{"compound": "orthorhombic Cu3Al", "space_group": "Pmmn, No. 59", "system": "-3% biaxial strain in (001), no Poisson relaxation", "method": "r2SCAN", "remark": "doubtful", "ΔE vs. the undeformed cell [meV per atom]": 26.22}
{"compound": "orthorhombic MgCdZnO3", "space_group": "Imm2, No. 44", "system": "[100] axis strained uniaxially by -3%", "method": "MACE-MPA-0 (machine-learned potential)", "ΔE vs. the undeformed cell [meV per atom]": 3.962, "axial stress under uniaxial loading (tensile positive) [GPa]": -3.126}
{"compound": "hexagonal InScO3", "space_group": "P63/mmc, No. 194", "system": "biaxial ε∥ = +0.75%, (0001) plane", "method": "PBEsol", "ΔE vs. the undeformed cell [meV per atom]": 1.426, "direction-averaged in-plane stress σip (positive for tension) [GPa]": 2.671}
{"compound": "orthorhombic ZrTaNb2N4", "space_group": "Pmm2, No. 25", "system": "biaxial ε∥ = -3%, (001) plane", "method": "PET-MAD-S 1.6 (machine-learned potential)", "ΔE vs. the undeformed cell [meV per atom]": 35.63, "direction-averaged in-plane stress σip (positive for tension) [GPa]": -18.25}
{"compound": "monoclinic LiMoP2O8", "space_group": "P21/c, No. 14", "system": "[100] axis strained uniaxially by -3%", "method": "CHGNet 0.3.0 (machine-learned potential)", "ΔE vs. the undeformed cell [meV per atom]": 2.325, "axial stress under uniaxial loading (tensile positive) [GPa]": -1.529}
{"compound": "monoclinic ordered In0.5Al0.5Sb", "space_group": "Cm, No. 8", "system": "[010] axis strained uniaxially by -1%", "method": "MACE-MPA-0 (machine-learned potential)", "ΔE vs. the undeformed cell [meV per atom]": 0.312, "axial stress under uniaxial loading (tensile positive) [GPa]": -0.379}
{"compound": "tetragonal Ba2ZrTiO6", "space_group": "P4mm, No. 99", "system": "+3% biaxial strain in (110), no Poisson relaxation", "method": "PBE", "remark": "doubtful", "ΔE vs. the undeformed cell [meV per atom]": 21.08}
{"compound": "trigonal ScInGaN3", "space_group": "P3m1, No. 156", "system": "biaxial ε∥ = -1.6%, (10-10) plane", "method": "PBEsol", "ΔE vs. the undeformed cell [meV per atom]": 7.701, "direction-averaged in-plane stress σip (positive for tension) [GPa]": -6.791}
{"compound": "tetragonal La3FeAl2O9", "space_group": "P4/mmm, No. 123", "system": "+2% biaxial strain in (110), no Poisson relaxation", "method": "SevenNet-0 (machine-learned potential)", "ΔE vs. the undeformed cell [meV per atom]": 11.67, "direction-averaged in-plane stress σip (positive for tension) [GPa]": 7.814}
{"compound": "NaNbCl6", "system": "2D sheet, -1.5% equibiaxial in-plane strain", "method": "PBEsol", "ΔE vs. the undeformed cell [meV per atom]": 0.499, "average in-plane stress (tensile positive) [N/m]": -0.188}
{"compound": "rutile (TiO2)", "system": "[110] axis strained uniaxially by +3%", "method": "PBEsol", "ΔE vs. the undeformed cell [meV per atom]": 10.66, "axial stress under uniaxial loading (tensile positive) [GPa]": 11.06}
{"compound": "tetragonal YSc2InN4", "space_group": "I-4m2, No. 119", "system": "biaxial ε∥ = +0.75%, (001) plane", "method": "r2SCAN", "ΔE vs. the undeformed cell [meV per atom]": 1.572, "direction-averaged in-plane stress σip (positive for tension) [GPa]": 2.625}
{"compound": "open-framework Si (Si24)", "system": "[010] axis strained uniaxially by -2.4%", "method": "MACE-MPA-0 (machine-learned potential)", "ΔE vs. the undeformed cell [meV per atom]": 6.019, "axial stress under uniaxial loading (tensile positive) [GPa]": -3.637}
{"compound": "cubic perovskite BaZrO3", "system": "+2% biaxial strain in (110), no Poisson relaxation", "method": "PBE", "ΔE vs. the undeformed cell [meV per atom]": 12.84, "direction-averaged in-plane stress σip (positive for tension) [GPa]": 6.427}
{"compound": "trigonal MnZn5O6", "space_group": "P3m1, No. 156", "system": "[11-20] axis strained uniaxially by +3%", "method": "PET-OMat-S (machine-learned potential)", "ΔE vs. the undeformed cell [meV per atom]": 3.983, "axial stress under uniaxial loading (tensile positive) [GPa]": 3.309}
{"compound": "monoclinic ordered ZnTe0.75S0.25", "space_group": "Cm, No. 8", "system": "[010] axis strained uniaxially by +3%", "method": "Stillinger-Weber (force field)", "ΔE vs. the undeformed cell [meV per atom]": 5.253, "axial stress under uniaxial loading (tensile positive) [GPa]": 2.058}
{"compound": "orthorhombic Ta2O5", "space_group": "Cmmm, No. 65", "system": "[010] axis strained uniaxially by +1%", "method": "PBE", "ΔE vs. the undeformed cell [meV per atom]": 1.028, "axial stress under uniaxial loading (tensile positive) [GPa]": 2.483}
{"compound": "orthorhombic Pb2ZrHfO6", "space_group": "Pmm2, No. 25", "system": "biaxial ε∥ = +1%, (001) plane", "method": "MACE-MPA-0 (machine-learned potential)", "ΔE vs. the undeformed cell [meV per atom]": 2.013, "direction-averaged in-plane stress σip (positive for tension) [GPa]": 2.187}
{"compound": "Sb2Se3", "system": "sheet, +4% biaxial strain in its plane", "method": "PET-MAD-S 1.6 (machine-learned potential)", "ΔE vs. the undeformed cell [meV per atom]": 9.025, "average in-plane stress (tensile positive) [N/m]": 0.443}
{"compound": "monoclinic IrCoNi2Si4", "space_group": "Pm, No. 6", "system": "biaxial ε∥ = -1.2%, (001) plane", "method": "GFN1-xTB (tight binding)", "remark": "doubtful: it relaxed to a cell whose proportions differ from the given one's by over 8%", "ΔE vs. the undeformed cell [meV per atom]": 2.148, "direction-averaged in-plane stress σip (positive for tension) [GPa]": -2.410}
{"compound": "cubic Pt", "space_group": "Fm-3m, No. 225", "system": "biaxial ε∥ = +1.2%, (111) plane", "method": "PBE", "remark": "doubtful: it includes the strain energy of another functional's geometry", "ΔE vs. the undeformed cell [meV per atom]": -8.450}
{"compound": "rhombohedral TaTiC2", "space_group": "R-3m, No. 166", "system": "+2.4% strain along the [1-100] axis, no transverse cell relaxation", "method": "PET-OMAD-S (machine-learned potential)", "ΔE vs. the undeformed cell [meV per atom]": 8.245, "axial stress under uniaxial loading (tensile positive) [GPa]": 10.46}
{"compound": "monoclinic Hf2S3O", "space_group": "P21, No. 4", "system": "biaxial ε∥ = -0.8%, (100) plane", "method": "PBE", "ΔE vs. the undeformed cell [meV per atom]": 1.049, "direction-averaged in-plane stress σip (positive for tension) [GPa]": -1.057}
{"compound": "orthorhombic tridymite (SiO2)", "space_group": "C2221", "system": "+2% biaxial strain in the (001) plane", "method": "MACE-MPA-0 (machine-learned potential)", "ΔE vs. the undeformed cell [meV per atom]": 2.734, "direction-averaged in-plane stress σip (positive for tension) [GPa]": 1.340}
{"compound": "ilmenite-type MnSnO3", "space_group": "R-3, No. 148", "system": "+3% biaxial strain in (0001), no Poisson relaxation", "method": "MACE-MPA-0 (machine-learned potential)", "ΔE vs. the undeformed cell [meV per atom]": 26.62, "direction-averaged in-plane stress σip (positive for tension) [GPa]": 10.52}
{"compound": "K2SeBr6", "space_group": "Fm-3m", "system": "+1.5% biaxial strain in the (001) plane", "method": "SevenNet-l3i5 (machine-learned potential)", "ΔE vs. the undeformed cell [meV per atom]": 0.569, "direction-averaged in-plane stress σip (positive for tension) [GPa]": 0.172}
{"compound": "orthorhombic Pb2ZrTiO6", "space_group": "Pmm2, No. 25", "system": "biaxial ε∥ = +1%, (010) plane", "method": "SevenNet-0 (machine-learned potential)", "ΔE vs. the undeformed cell [meV per atom]": 1.153, "direction-averaged in-plane stress σip (positive for tension) [GPa]": 1.241}
{"compound": "monoclinic InGa3PAs3", "space_group": "Pm, No. 6", "system": "[010] axis strained uniaxially by -0.75%", "method": "AM05", "ΔE vs. the undeformed cell [meV per atom]": 0.425, "axial stress under uniaxial loading (tensile positive) [GPa]": -0.771}
{"compound": "orthorhombic TiSi2O6", "space_group": "C222, No. 21", "system": "biaxial ε∥ = +3%, (001) plane", "method": "PET-OMat-S+D3(BJ) (machine-learned potential)", "ΔE vs. the undeformed cell [meV per atom]": 9.167, "direction-averaged in-plane stress σip (positive for tension) [GPa]": 3.130}
{"compound": "hexagonal BaAu5", "space_group": "P6/mmm, No. 191", "system": "+4.5% strain along the [1-100] axis, no transverse cell relaxation", "method": "PET-OMAD-S (machine-learned potential)", "ΔE vs. the undeformed cell [meV per atom]": 15.22, "axial stress under uniaxial loading (tensile positive) [GPa]": 4.708}
{"compound": "YScN2", "space_group": "P4/mmm", "system": "+2% uniaxial strain along [110]", "method": "r2SCAN", "ΔE vs. the undeformed cell [meV per atom]": 4.728, "axial stress under uniaxial loading (tensile positive) [GPa]": 5.762}
{"compound": "monoclinic ZrO2", "space_group": "P21/c", "system": "-2.25% biaxial strain in the (010) plane", "method": "PET-OMat-S (machine-learned potential)", "ΔE vs. the undeformed cell [meV per atom]": 8.270, "direction-averaged in-plane stress σip (positive for tension) [GPa]": -4.980}